| Formula | Symmetry | Theory | Result |
|---|---|---|---|
| RaOsF6 | R-3m | r2SCAN shifted to the HSE06 gap | refractive index n (λ → ∞) 1.63; ε_∞ 2.65; refractive index at 589 nm 1.68; long-wavelength Δn 0.029; Δn(589 nm) 0.024; direct absorption edge (α = 1 μm⁻¹) 2.30 eV |
| HfVMn4 | R3m | r2SCAN meta-GGA | main component V_zz of the EFG tensor at Hf -5.45 ×10²¹ V/m²; hafnium electric field gradient (EFG) asymmetry parameter 0.00; magnitude of C_Q(Hf) 444 MHz; maximum hafnium nuclear quadrupole resonance (NQR) frequency 95.2 MHz; main component V_zz of the EFG tensor at V -0.35 ×10²¹ V/m²; vanadium electric field gradient (EFG) asymmetry parameter 0.00 |
| Sm2Zn17 | P63/mmc | r2SCAN meta-GGA | maximum ρλ over the transport axes 22.7 ×10⁻¹⁶ Ω m² |
| La2GaSi3 | Pmm2 | r2SCAN meta-GGA | average volume per atom 22.1 Å^3/atom |